First-principles data

crystal & symmetry & system & method & remark & result \\
\hline
Al5 As1 Ga1 P5 & Pm & point defect $\mathrm{Ge_{P}}$ (site 3 of 5), 1 in 10 & r²SCAN & - & lattice parameter along the a axis 6.694 Å; unit cell dimension b 3.921 Å; c 9.667 Å; ⟨d⟩ from the doped site to its 4 NNs 2.452 Å; change in average atomic volume 1.281 % \\
ordered GaTe$_{0.5}$S$_{0.5}$ & P$\bar{3}$m1 & - & TM & - & average electron effective mass 0.20 m_0 \\
L12-ordered CoPt$_3$ & - & point defect $\mathrm{Ni_{Co}}$, 1 in 8 & r²SCAN & doubtful & M$_{tot}$ per cell 21.83 μ_B \\
ordered AlP$_{0.4}$Sb$_{0.6}$ & Imm2 & neutral point defect $\mathrm{Vac_{Sb}}$ (site 1 of 2), 30-atom cell & r²SCAN & - & computed largest energy gap near the Fermi level 0.237 eV; computed electronic gap between occupied and empty levels 0.237 eV \\
Mn2Fe4CoNi2Pd3 & Pmm2 & - & PET-OMat-S (machine-learned potential) & - & v$_t$ (polycrystal) 2.514 km/s; θ$_D$^el 357.3 K \\
Zr5TiN6 & C2/m & Nb substituting for Zr (site 1 of 3), 1 in 15 & PBEsol & doubtful & substitution energy E$_{sub}$ 1.40 eV \\
Nb1 Ni1 Rh1(010) surface & Amm2 & 5.4 Å film & HSEsol & - & DOS within ~0.2 eV of E$_F$ 0.663 states/eV per atom \\
Bi1 N2 Sb1 Sr6 & Fm$\bar{3}$m & - & PBEsol & - & isotropic shear modulus μ (Hill approximation) 40.61 GPa; E$_{VRH}$ 95.48 GPa; highest Gamma-point phonon wavenumber of the calculated cell 385.3 cm^-1; E$_{mix}$ (ref. Sr$_3$NBi and Sr$_3$NSb, both Pm$\bar{3}$m) 0.597 meV atom⁻¹; isotropic Poisson ratio (VRH) 0.176; polycrystalline P-wave velocity 4.395 km/s \\
In1 N2 Ti3 & P6$_3$/mmc & - & PBEsol+DMFT & - & largest screened d-shell local moment in the paramagnetic phase 0.140 μ_B; largest instantaneous d-shell moment m$_{inst}$ 1.537 μ_B \\
Mo2 Se8 Ta1 W1 & Imm2 & point defect $\mathrm{Nb_{Mo}}$, 1 in 4 & GFN1-xTB (tight binding) & - & DOS within ~0.4 eV of E$_F$ 0.530 states/eV per atom \\
CaSnZn2O4 & Pmm2 & - & PBEsol0 & - & computed electronic band gap 2.81 eV \\
NaS & I4/mmm & - & DD-r²SCANH & - & computed electronic band gap 3.75 eV \\
Se2 Te1 & - & neutral point defect $\mathrm{Vac_{Se}}$ in a sheet, 36-atom cell & r²SCAN & doubtful: the cells may differ in a second way, such as a distortion that only some of them made, so their differences needn't come from the stated change & conduction band minimum below the vacuum level 4.56 eV \\
Ba1 Ca1 Zn1(110) surface & P4/nmm & 8.1 Å film & HSE06 & - & computed electronic band gap 0.00 eV \\
YPdBC & P4/nmm & - & HSE06 & - & DOS within ~0.4 eV of E$_F$ 0.163 states/eV per atom \\
Ag1 Cl6 Mo1 & R$\bar{3}$ & point defect $\mathrm{Ta_{Mo}}$, 1 in 4 & SevenNet-l3i5 (machine-learned potential) & - & substitution energy E$_{sub}$ -3.06 eV \\